DFT results

Crystal, Space group, System, Theory, Remark, Result
"substrate-free HfO2 film with a thickness of 8 cation layers, cut parallel to the (011) plane of the polar Pca21 crystal", -, "slab at -3% equibiaxial strain, polar axis along [001], coverage of 1 OH⁻ (positive face) and 1 H⁺ (negative face) per 35 Å²", LDA on r²SCAN+rVV10 geometries, not checked against measurements; it may have no barrier to the lower form; sensitive to the arrangement of H; only metastable, vacuum level offset ΔE_vac (positive polar face minus negative polar face) 0.50 eV
the gas-phase dissociative ionization e⁻ + VCl2 → VCl⁺ + Cl + 2 e⁻, -, -, CCSD(T)//ωB97X-D3(BJ), not checked against measurements, thermochemical threshold at 0 K 12.34 eV
"H loss from cyclo[CH2CH2CH2CH2CH2CH]* to the surface, giving cyclo[CH2CH2CH2CH2CHCH]* + H*, on Mo(321)", -, -, non-spin-polarized r²SCAN+rVV10//rev-vdW-DF2, the same calculation in rev-vdW-DF2 missed its lab check; these minima needn't be the lowest, "forward activation energy from the local minimum immediately preceding the transition state 0.125 eV; Ea,rev from the local minimum directly following the TS 0.235 eV"
ZnF2(110) with one added ZnF2 unit, -, "reaction Zn(hfac)* + F* + Hhfac(g) → Zn(hfac)2* + HF(g) at the added Zn atom (originally bonded to 5 F), 1.65 nm² cell", r²SCAN+rVV10, not checked against measurements, reaction energy for uptake of the ligand -0.57 eV
bare C54-TiSi2(001), -, "reaction [C4H9S]* + Ru(tmm)(CO)3 → [C4H9S]Ru(tmm)(CO)2* + CO (Ru(tmm)(CO)3 = tricarbonyl(trimethylenemethane)ruthenium) at a full inhibitor layer of butanethiol (bound by BuSH → C4H9S* + H*; 5.1 per nm²), less one molecule per cell,, 1.57 nm² cell", r²SCAN+rVV10, not checked against measurements; other bonds change too; the slab has a lower form, "reaction energy to the adsorbed products, relative to the separated reactants 1.18 eV; overall reaction energy, separated reactants to separated products 1.01 eV"
low-density a-InGaZnO4 model with ρ = 5.53 g·cm⁻³, -, "O vacancy holding one H (charge 0; as H on metal; the missing O was bonded to 2 In and 1 Ga; nearest metals In at 1.9 Å, Ga at 2.0 Å, In at 2.2 Å, Zn at 3.9 Å and Zn at 3.9 Å)", r2SCAN meta-GGA, not checked against measurements; a learned potential made the glass; this form is never the stable one in HSE06, "root-mean-square width of the entire electron spin resonance spectrum arising from indium, gallium and hydrogen hyperfine interactions 314.2 mT; square root of the second central moment of the full EPR spectrum due to In, Ga and H hyperfine interactions without the nucleus contributing most 183.5 mT; participation ratio (PR) of the spin density as a fraction of a roughly 170-atom cell 0.052"
reaction of adsorbed H2 with adsorbed F to give adsorbed HF and adsorbed H on the Al-terminated (100) surface of RuAl, -, -, optB88-vdW//rev-vdW-DF2, not checked against measurements, "reaction energy E_rxn, non-interacting separate adsorbates 1.66 eV"
silicon carbide, P6_3mc, "C_i at the Si-terminated core of the 30° Shockley partial of a basal-plane dislocation, 4H polytype, Burgers vector 1/3⟨1-100⟩, line along ⟨11-20⟩, glide plane (0001), core structure: glide set, with its core atoms paired along the line, one defect per 12.3 Å of line", r2SCAN meta-GGA, -, "distance r from the core center, most stable site, charge state +1 0.4 Å; excess Voronoi volume of its most stable site in the clean dislocation core, for charge state +1 5.1 %"
nitrogen-on-oxygen substitutional defect in amorphous indium-gallium-zinc oxide (In:Ga:Zn molar ratio of 3:1:1), -, "O site with bonds of 1.86 Å to Ga, 2.06 Å to Zn, and 2.34 and 2.48 Å to In before substitution", HSE06 hybrid DFT, "a learned potential made the glass; not checked against measurements, and a related check on crystals missed; a single hole may be bound too weakly; one site in one model", effective Hubbard correlation energy U of the defect -0.52 eV
"In-Ga-Zn oxide (amorphous, 10:1:1 metal atomic ratio)", -, "O atom (bonded to 4 In; 3.31 Å from the defect) at interstitial H (charge -1; as a hydroxyl; nearest metals In at 2.6 Å, In at 2.6 Å, In at 2.6 Å, In at 2.7 Å and In at 3.4 Å)", r2SCAN meta-GGA, "such values missed their lab check; a learned potential made the glass; it may ionize in a larger cell; metals trap two of the electrons, and in HSE06 such forms are almost never as stable as charge +1", ¹⁷O C_Q 2.43 MHz; electric-field-gradient (EFG) asymmetry η 0.54
gas-phase dissociative ionization e⁻ + ZnMe(SiH3) → ZnMe + SiH3⁺ + 2 e⁻, -, -, PBE0-D3(BJ)//ωB97X-D3(BJ), not checked against measurements, thermochemical threshold at 0 K 11.11 eV
the reaction star-C4* → CCC* + C* on Rh(211), -, star-C4: three bare carbon atoms around a fourth, r²SCAN+rVV10//rev-vdW-DF2, the same calculation in rev-vdW-DF2 missed its lab check; the slab's lower magnetic state isn't used, transition-state energy relative to the adsorbed reactant 0.41 eV